Compound	Case	Theory	Remark	Binding energy Eb of the carbon 1s level with respect to the vacuum level of the surface without adsorbates (calibrated to one measured line) [eV]
dried amorphous SiO2, with strained, exposed Si and 1.4 free OH per nm²	C atom (bonded to 3 H and N; one of 8 alike) of intact adsorbed Zr(NMe2)4, coverage 0.69 per nm²	r²SCAN ΔSCF on r²SCAN+rVV10 geometries	its lab check passed, but had no case like this; one small patch, and a learned potential made the glass; the surface is metastable, as it has a lower form	291.70
amino-functionalized (001) facet of monoclinic-phase HfO2, carrying 3.8 NH2 bridges and 3.8 OH bridges per nm²	C atom (bonded to 3 H and C; C-C 1.50 Å) of intact adsorbed acetylacetone (enol), adsorption density 0.95 nm⁻²	HSE06 ΔSCF on r²SCAN+rVV10 geometries	its lab check passed, but had no case like this; the surface is metastable, as it has a lower form; at best metastable, as a reacted form is lower	290.36
a-Al2O3 (7.2 OH/nm²)	C atom (in C2H5Zn; bonded to 2 H, C and Zn) of the adsorbed product of the step O-H* + ZnEt2 → O-ZnEt* + C2H6, adsorption density 0.90 nm⁻²	r²SCAN ΔSCF on r²SCAN+rVV10 geometries	its lab check passed, but had no case like this; one small patch, and a learned potential made the glass; the surface is metastable, as it has a lower form; the product may have lower forms	289.39
β-Si3N4(0001) (6.0 NH2/nm², 6.0 NH/nm²)	C atom (in a molecule with no bond to the surface; bonded to 3 H and C; one of 9 alike) of intact adsorbed Ta(NtBu)(NEt2)3, adsorption density 0.67 nm⁻²	HSE06 ΔSCF on r²SCAN+rVV10 geometries	its lab check passed, but had no case like this	289.16